DFT results

We ran PBEsol+D3 on the (010) surface of orthorhombic BaCl2 (Pnma) (4.7 Å film) and found that its E_vac − E_VBM is 8.01 eV.